DFT-r2SCAN predicts that amorphous Sc₂O₃ with one added Cu atom (charge q = 0, average of all cells) (remark: a learned potential made the glass; charge or spin leaves the guest in some cells) has a Bader charge of Cu in the initial state of the migration of 0.30 e, a total spin magnetic moment at the initial NEB endpoint of 1 Bohr magnetons, a shortest interatomic distance to Cu in the initial state of migration of 1.96 Å and an E_strain of the glass (initial state of migration) of 0.92 eV.

HSE06 on r2SCAN geometries gives an O atom (bonded to 3 Ga; 2.84 Å from the defect) at an O vacancy holding two H (charge 0; as two H on metals; the missing O was bonded to 2 Ga and 2 Zn; nearest metals Zn at 1.8 Å, Ga at 2.0 Å, Ga at 2.1 Å, Zn at 2.3 Å and Ga at 3.3 Å) in gallium zinc oxide (amorphous, 5 Ga per 1 Zn) (remark: such values missed their lab check; a learned potential made the glass) a ¹⁷O C_Q of -5.38 MHz.

PBE0-D3(BJ)//ωB97X-D3(BJ) predicts that the gas-phase electron-impact dissociative ionization AlCl₃(NH₃) + e⁻ → NH₃⁺ + AlCl₃ + 2e⁻ (remark: not checked against measurements) has a thermochemical reaction threshold ΔE(0 K) of 11.61 eV.

CCSD(T)//ωB97X-D3(BJ) gives the gas-phase electron-impact dissociative ionization Mo(CO)(NO) + e⁻ → NO⁺ + Mo(CO) + 2e⁻ (remark: not checked against measurements; some of this molecule's thresholds have a large triples correction; a ground state's spin is unsure; spin-contaminated) a thermochemical reaction threshold ΔE(0 K) of 12.26 eV.

rev-vdW-DF2 gives the reaction Hf(NH)Cl4* + H* → Hf(NH)Cl3* + HCl* on Hf/N-terminated HfN(100) (remark: this method missed its lab check; the program warned about an electronic state; only an estimate, as no saddle converged; a reactant or product has no intact minimum) an energy barrier measured from the isolated adsorbed reactants of 2.68 eV.

transition-state theory on r2SCAN+rVV10 predicts that (tert-butyl)phosphine adsorbed on amorphous Si3N4 with 4.3 NH2 and 4.3 NH per nm² (1.16 nm² cell) (remark: not checked against measurements; one patch of a glass that a learned potential made; the slab has a lower form) has an Arrhenius activation energy of molecular desorption at 250 °C of 0.42 eV, a log10(A_des / s⁻¹) for molecular desorption at 250 °C of 16.2, a log10(k_des/s⁻¹) for molecular desorption at 150 °C of 11.2, a log10(k_des/s⁻¹) for molecular desorption at 250 °C of 12.2 and a log10(k_des/s⁻¹) for molecular desorption at 350 °C of 12.8.

r2SCAN + harmonic transition-state theory gives host-network oxygen near the interface of a-In₃GaZn₂O₈ covered by a-HfO₂ (2.8 Å into the amorphous In3GaZn2O8 from interface 2, total charge +1, reaction: O-H → H on another O, sought towards the channel's middle) (remark: one path at one site in one model; an end point may not be fully relaxed; the products have a lower arrangement; only H's modes are counted, with one too many at the saddle; no tunnelling; not checked against measurements) a kinetic isotope effect on the reverse rate constant, kH/kD, at 125 °C of 2.6 and a kinetic isotope effect on the reverse rate constant, kH/kD, at 400 °C of 1.7.

DFT-HSE06 gives the point defect Hf_Al in alpha-aluminum(III) oxide (M_tot = 1 μ_B at q = 0, M_tot = 0 μ_B at q = -1) a charge-state transition level (0/1−) referenced to the VBM of 7.41 eV and a charge-state transition level (0/1−) under the CBM of 0.70 eV.

r2SCAN+rVV10//rev-vdW-DF2 gives CuO(iPr-amd) adsorbed on Cu(111) (iPr-amd: N,N'-diisopropylacetamidinate) (remark: the same calculation in rev-vdW-DF2 missed its lab check) a formation energy referenced to solid Cu and gas-phase CH₄, NH₃, H₂O and H₂ of 7.27 eV.

DLPNO-CCSD(T)/CBS//B3LYP-D4 plus ωB97M-V/SMD solvation with no outer waters gives the complex formation step C₂H₃N₃ + [Ga(H₂O)₆]³⁺ ⇌ [Ga(C₂H₃N₃)(H₂O)₅]³⁺ + H₂O in aqueous medium (ligand, in any protonation state: 1,2,3-triazole) (remark: the same calculation in ωB97M-V/SMD missed its lab check; the method's mean absolute error on like measurements is 9.5 log units) a log K for binding at 25 °C of 1.9.

transition-state theory on ωB97M(2)//PBE0-D3(BJ) predicts that the gas-phase reaction MgEt2 + H2O → MgEt(OH) + C2H6 (remark: not checked against measurements; the reactants first form a complex; the barrier from the reactants' complex may be much higher) has a log10(k′/s⁻¹), with k′ the pseudo-first-order rate constant at 100 Pa co-reactant and 200 °C of 6.1, a log10(k′/s⁻¹), with k′ the pseudo-first-order rate constant at 100 Pa co-reactant and 300 °C of 5.5 and a log10(k′/s⁻¹), with k′ the pseudo-first-order rate constant at 100 Pa co-reactant and 400 °C of 5.1.

optB88-vdW//rev-vdW-DF2 predicts that B2 adsorbed on Si-terminated IrSi(011) (axes b < a < c) (remark: the same calculation in rev-vdW-DF2 missed its lab check) has a ΔE_form (ref. BH₃(g) and H₂(g)) of -0.92 eV.

r2SCAN-D4//ωB97X-D3(BJ) gives the gas-phase dissociative ionization e⁻ + AlCl3(PH3) → AlCl3 + PH3⁺ + 2 e⁻ (remark: not checked against measurements) a thermochemical reaction threshold ΔE(0 K) of 10.49 eV.

HSE06-D3(BJ)//r2SCAN+rVV10 predicts that the reaction O-H* + Ru(tmm)(CO)3 → O-Ru(CO)3(tmm·H)* (Ru(tmm)(CO)3 = tricarbonyl(trimethylenemethane)ruthenium) at a full inhibitor layer of butyltrihydroxysilane (bound by Si(nBu)(OH)3 → SiC4H11O3* + H*; 2.8 per nm²), less one molecule per cell, on methylated amorphous SiO2 (a model of SiOCH), with 2.8 Si-CH3 and 1.4 OH per nm² (1.45 nm² cell) (remark: not checked against measurements; a higher saddle may lie on the way; a surface atom is drawn up, over an unknown barrier; an unconfirmed saddle; one patch of a glass that a learned potential made; the slab may have a lower form) has an ETS relative to the separated reactants of 1.11 eV, an activation energy from the adsorbed state of 1.92 eV and a shift of the transition-state energy by the inhibitor, inhibited less uninhibited surface, each at its best site of 0.67 eV.

LDA on r2SCAN+rVV10 geometries predicts that a shorted capacitor of polar (Pca21) Hf0.5Zr0.5O2 (001) between Si-ended CoSi2(001) electrodes (16 cation planes thick, ordered alloy, fluorite-type CoSi2 strained to fit the film, abrupt single-domain model, polarization counted from cubic fluorite) (remark: the same calculation in HSE06 missed its lab check; the electrode is strained by up to 5.1%) has an n-type Schottky barrier with polarisation pointing away from the interface of 1.22 eV, an electron barrier height for polarization directed toward the interface of 1.21 eV, a hole injection barrier at the electrode from which the polarization points away of 2.75 eV and a hole Schottky barrier height with polarization pointing toward the interface of 2.75 eV.

RPBE on rescaled r2SCAN geometries predicts that a freestanding 1.71-nm-thick (0001)-oriented thin film of elemental ruthenium (space group P6₃/mmc) (8 layers of atoms, upper face decorated with ordered nitrogen adatoms at an areal density of 7.9 nm⁻²) has a Fermi-level DOS normalized per conductor atom of 0.999 states/(eV atom).

ωB97X-D3(BJ) predicts that gaseous CoMe(CO)3⁻ (doublet, anion of: tricarbonyl(methyl)cobalt) has a center-to-ligand d_min(Co–C) of 1.785 Å, a largest Co–C separation between centre and ligand of 2.047 Å, a minimum C-Co-C angle of 100 degrees and a largest angle subtended at Co by two C atoms of 124 degrees.

ωB97M-V//PBE0-D3(BJ) predicts that the gas-phase reaction InBr3(NH3) → InBr3 + NH3 (remark: this method missed its lab check) has a bond-breaking enthalpy at 298 K of 112.4 kJ/mol, a reaction Gibbs energy, ΔrG, at T = 298 K and p = 1 bar of 73 kJ/mol, a reaction Gibbs energy, ΔrG, at T = 500 K and p = 1 bar of 44 kJ/mol and a reaction Gibbs energy, ΔrG, at T = 700 K and p = 1 bar of 16 kJ/mol.

DFT-r2SCAN predicts that an In atom (neighbours O at 2.10, 2.16, 2.21, 2.22, 2.25 and 2.34 Å; nearest metal Zn at 2.92 Å; 2.89 Å from the defect) at interstitial H (charge 0; as H on metal; nearest metals Zn at 1.7 Å, Ga at 2.5 Å, Ga at 2.8 Å, Ga at 2.9 Å and In at 2.9 Å) in amorphous In-Ga-Zn oxide (In:Ga:Zn = 1:2:1) (remark: a learned potential made the glass; this method's Ga and In couplings were 30 to 70% too small in two measured radicals; the isotropic part lacks core polarization; this form is never the stable one in HSE06) has an isotropic hyperfine parameter a for In-115 of -27.0 MHz, a smallest-magnitude principal value of the ¹¹⁵In hyperfine tensor of -25.8 MHz, a principal value of A(¹¹⁵In) with the second-largest magnitude of -26.8 MHz and an A_max(¹¹⁵In) (hyperfine principal value of largest magnitude) of -28.4 MHz.

DFT (LDA) gives Ruddlesden-Popper Sr3Ti2O7 with 4 Ca for Sr in 2 formula units (lowest arrangement found, stress-free, space group Cmc21, the ideal Ruddlesden-Popper cell's axes a ≤ b, single domain at 0 K and fixed strain) (remark: the same calculation in r2SCAN+rVV10 missed its lab check; the cell is polar, so this may be a frozen ferroelectric's response) an effective k value along b over ±1 MV/cm of 75.9, a change in b-axis polarization from 0 to 1 MV/cm, for the stiffer sign of the field of 5.40 μC cm⁻², an energy stored per unit volume in a 1 MV/cm field along the stiffer of the ±b directions of 2.57 J/cm³, an electric-field-induced polarisation under 1 MV/cm in the more polarisable sense of the b axis of 7.86 μC cm⁻² and a stored energy density at 1 MV/cm along the b axis for the softer field polarity of 4.22 J/cm³.

harmonic transition-state theory on RPBE//rev-vdW-DF2 gives the reaction of adsorbed HCl with adsorbed O to give adsorbed OH and adsorbed Cl on the Si-terminated (110) surface of Mo₃Si (remark: no saddle was found on the path) a log10 k_fwd (s⁻¹ per site, unit coverages) at 200 °C of 12.9, a log10 k_fwd (s⁻¹ per site, unit coverages) at 300 °C of 12.9, a log10 k_fwd (s⁻¹ per site, unit coverages) at 400 °C of 12.9 and a log10 of the backward rate constant in site⁻¹ s⁻¹ at 300 °C and unit coverages of 4.5.

r2SCAN+rVV10 gives an SnS-type monolayer of SnS (at -2% strain along the zigzag axis with the other axis held, uniform polarization reversal at fixed lattice, at the transition state) (remark: not checked against measurements) a smallest Sn-S separation for Sn atoms having 5 neighbors of 2.54 Å and a longest Sn-S distance for 5-coordinate Sn of 3.19 Å.

DFT-HSE06 gives a nearest-neighbor Va_C–P_C pair in 4H-carborundum (lowest-energy configuration for each charge state) (remark: not checked against measurements) a ΔE^f (q = +2, EF = Ev, hydrostatic, ΔV/V0 = -1.5%) of 212 meV, a ΔE^f (q = +2, EF = Ev, hydrostatic, ΔV/V0 = +1.5%) of -217 meV, a formation enthalpy change of the defect in charge state +2 with -2% equibiaxial strain in the (001) plane, Fermi energy at the valence-band edge of 522 meV, a formation enthalpy change of the defect in charge state +2 with +2% equibiaxial strain in the (001) plane, Fermi energy at the valence-band edge of -293 meV, a formation enthalpy change of the defect in charge state +2 with uniaxial loading along [100] to -1% strain, preferred orientation, Fermi energy at the valence-band edge of 116 meV and a formation enthalpy change of the defect in charge state +2 with uniaxial loading along [100] to +1% strain, preferred orientation, Fermi energy at the valence-band edge of -85 meV.

B2GP-PLYP-D3(BJ)//ωB97X-D3(BJ) predicts that the gas-phase ion-pair formation e⁻ + CF2=CFCH=CH2 → CH2CHCCF2⁺ + F⁻ + e⁻ (parent molecule: 1,1,2-trifluoro-1,3-butadiene) (remark: not checked against measurements) has a thermochemical reaction threshold ΔE(0 K) of 9.93 eV.